Simulation summary

ZnSbAs (space group P3m1) by PET-OMAD-S (machine-learned potential) => frequency of the lowest Γ-point optical mode (negative values denote imaginary frequencies) 71.02 cm^-1
ZnMg₂O₃ (space group Immm), at 2 gigapascals by DFT (PBEsol) => frequency of the lowest Γ-point optical mode (negative values denote imaginary frequencies) 163.4 cm^-1, κl,avg (300 K) 18.62 W/(m·K), κl,avg (300 K, no isotope scattering) 19.11 W/(m·K)
GaAl2N2P (space group Cm) by PET-MAD-S 1.6 (machine-learned potential) => frequency of the lowest Γ-point optical mode (negative values denote imaginary frequencies) 174.4 cm^-1
BiAgSrBa (space group F4̄3m), at 2 gigapascals by PET-OMat-S (machine-learned potential) => frequency of the lowest Γ-point optical mode (negative values denote imaginary frequencies) 58.81 cm^-1
Sr3Ag2Sn2P4 (space group P-3m1), on the lattice of Sr3Ag2Zn2P4 by DFT (PBEsol) => frequency of the lowest Γ-point optical mode (negative values denote imaginary frequencies) 39.58 cm^-1
Ta₂BaAs₂O₁₁ (space group R3̄m) by DFT (PBEsol) => frequency of the lowest Γ-point optical mode (negative values denote imaginary frequencies) -72.16 cm^-1, orientationally averaged electronic relative permittivity εr,∞ 3.953, mean long-wavelength refractive index 1.988, Δn (ne − no) -0.104
InHf₂B₂ (space group Cmmm) by hybrid DFT (HSE06) => frequency of the lowest Γ-point optical mode (negative values denote imaginary frequencies) 101.0 cm^-1
Ga₃In₂As₂Sb₃ (space group R3m) by DFT (PBEsol) => frequency of the lowest Γ-point optical mode (negative values denote imaginary frequencies) 28.06 cm^-1
PtNaRbC₂ (space group P3m1) by PET-MAD-S 1.6 (machine-learned potential) => frequency of the lowest Γ-point optical mode (negative values denote imaginary frequencies) 29.43 cm^-1
inverse perovskite InTi₃N, +2% biaxial strain parallel to (001), zero out-of-plane strain by PET-OMat-S (machine-learned potential) => frequency of the lowest Γ-point optical mode (negative values denote imaginary frequencies) 154.8 cm^-1
RbH (space group R3m) by DFT (PBEsol) => frequency of the lowest Γ-point optical mode (negative values denote imaginary frequencies) 46.73 cm^-1, orientationally averaged electronic relative permittivity εr,∞ 2.970, mean long-wavelength refractive index 1.723, Δn (ne − no) 0.022
Pb2Sn2SSe3 (space group Pmm2) by BEEF-vdW => frequency of the lowest Γ-point optical mode (negative values denote imaginary frequencies) -93.89 cm^-1